Simulation summary

ordered Ga$_{0.8}$Al$_{0.2}$P (I-4m2) (at 4.5 gigapascals) was studied in TASK (remark: doubtful), where its optical constant n at 193 nm equals 2.300.

K3AsP2 (C2/c) was studied in DFT-PBEsol (remark: doubtful), where its directional harmonic mean hole mass ⟨1/m$_h$*⟩⁻¹ equals 2.554 m₀.

InAsO$_4$ (indium arsenate) (C222$_1$) was studied in DFT-PBEsol (remark: doubtful: it relaxed to a cell whose proportions differ from the given one's by over 8%), where its frequency of the lowest Γ-point optical mode (negative values denote imaginary frequencies) equals 50.88 1/cm, its ⟨ε$_∞$⟩ equals 3.479 and its directionally averaged long-wavelength refractive index equals 1.865.

Cs$_2$GeClBr$_3$ (Immm) was studied in DFT-PBEsol (remark: doubtful), where its reflectance R at λ = 589 nm equals 17.53 % and its optical extinction coefficient at a wavelength of 589 nm equals 0.263.

SnPbAs$_2$ (R3m) was studied in rVV10, where its heat of formation equals 0.07 eV per atom.

Within DFT-PBEsol, Ta$_3$Nb$_4$Fe (P4/mmm) (FM) is found to have an a-axis length of 3.210 Å, a length of lattice vector c of 12.91 Å, a volumetric mass density of 12.11 g/cm³ and a mean nearest-neighbour distance of 2.763 Å.

La2Li3AlGe4 (P-4m2) was studied in SCAN+rVV10, where its DOS within ~0.2 eV of E$_F$ equals 0.091 states/eV per atom.

Within HSE06+D3, C$_4$H$_{12}$F$_4$O$_2$Se$_2$Sn$_2$ (P-1) (+1.2% uniaxial deformation along [100]) (remark: doubtful: the cell may not be fully relaxed) is found to have a directional harmonic mean hole mass ⟨1/m$_h$*⟩⁻¹ of 2.322 m₀, an E(ε) − E(0) of -0.109 meV atom⁻¹ and a longitudinal stress in uniaxial tension (+) or compression (−) of 0.135 GPa.

Within DFT-PBEsol, LaYbH$_2$O$_4$ (Pm) (under biaxial strain of -0.8% in the (100) plane) is found to have a strong-absorption onset (α = 10 μm⁻¹) of 4.941 eV, a reflectance R at λ = 589 nm of 12.13 %, an optical constant n at 589 nm of 2.069, an optical extinction coefficient at a wavelength of 589 nm of 0.000, an optical constant n at 193 nm of 2.354 and an optical extinction coefficient at a wavelength of 193 nm of 0.875.

Sb$_4$Ta$_2$O$_{11}$ (P-1) was studied in SevenNet-l3i5 (machine-learned potential), where its atomic volume equals 15.2 Å^3/atom.

Ca$_4$Ir$_2$RuPtN$_4$ (Fmmm) was studied in PET-OMat-S (machine-learned potential) (remark: without LO-TO splitting), where its ω$_{max}$(Γ) equals 908 1/cm.

Within DFT-r2SCAN, Cu$_3$Ni$_3$Cd$_2$ (Pmmm) is found to have a DOS within ~0.2 eV of E$_F$ of 0.486 states/eV per atom, a Hill-averaged shear modulus G$_H$ of 57.03 GPa, a Hill Young's modulus E$_H$ of 151.8 GPa, a VRH Poisson's ratio of 0.330, an isotropic aggregate V$_P$ of 4.869 km/s and a transverse acoustic velocity v$_T$ in polycrystalline form of 2.450 km/s.